First-principles data

[DFT-r2SCAN] Ba5P (P4/mmm): average volume of barium atoms by Bader partitioning = 55.3 Å3, average volume of phosphorus atoms by Bader partitioning = 40.7 Å3
[DFT-r2SCAN] Y2PdAg6 (C2/m, #12): interband part of Im ε(ω) at a photon energy of 3 eV = 8.1, interband part of Im ε(ω) at a photon energy of 5 eV = 6.1
[DFT-r2SCAN] BaSrBiInO6 (P4_2/nnm, #134): average volume of barium atoms by Bader partitioning = 22.4 Å3, average volume of strontium atoms by Bader partitioning = 17.0 Å3, average volume of bismuth atoms by Bader partitioning = 12.1 Å3, average volume of indium atoms by Bader partitioning = 11.2 Å3, average volume of oxygen atoms by Bader partitioning = 14.1 Å3
[DFT-r2SCAN] Y4MgPd5 (P4/mmm, #123): Vzz(Mg) = 0.61 ×10²¹ V/m², electric field gradient asymmetry η at the magnesium nucleus = 0.00, Mg quadrupolar coupling constant CQ (absolute value) = 2.95 MHz, frequency of the uppermost Mg NQR line = 0.886 MHz
[r²SCAN+U] quadruple perovskite SmCu3Mn4O12 (Im-3): interband part of Im ε(ω) at a photon energy of 3 eV = 6.1, interband part of Im ε(ω) at a photon energy of 5 eV = 6.2
[DFT-r2SCAN] Mg5Au4Zn4 (I4/m, #87): bulk modulus K = 82 GPa
[r²SCAN+U] LiMn2O2(PO4)2 (P1, #1): magnetic moment = 0.33 μB per atom
[DFT-r2SCAN] La2Pd3PtAs4 (P-4m2, #115): calculated band gap Eg = 0.00 eV